DFT results

the formation of [IrH(SiH3)(acac)(CO)2] by gas-phase oxidative addition of SiH4 to [Ir(acac)(CO)2] (acac: acetylacetonate) was studied in ωB97M-V//ωB97X-D3(BJ) (remark: this method missed its lab check on transition metals' reaction enthalpies), where its H(products) − H(reactants) at 298 K equals -36.0 kJ/mol, its ΔrG(100 °C, 1 bar) equals 12.0 kJ/mol, its ΔrG(200 °C, 1 bar) equals 25.5 kJ/mol, its ΔrG(300 °C, 1 bar) equals 39.0 kJ/mol and its ΔrG(400 °C, 1 bar) equals 52.3 kJ/mol.

The reaction Si-H + HCl → Si-Cl + H2 of one molecule with one Si-H bond in hydrogenated amorphous silicon carbonitride (SiCN:H) with 39% H (modelled as Si36N22C28H54) (at one 1.5 Å bond picked as typical, with the attacked Si bonded to 1 H, 1 N and 2 C, and the leaving H to 1 Si) was studied in r²SCAN+rVV10 (remark: the glass is a bond-switching model), where its ZPVE contribution to the reactant-complex energy (w.r.t. the infinitely separated molecule and glass) equals 0.04 eV, its zero-point correction to ETS, with the free gas and the empty glass as reference equals 0.00 eV and its change in zero-point energy on reaction, from the free gas and the empty glass to the reacted glass and the free by-product equals -0.10 eV.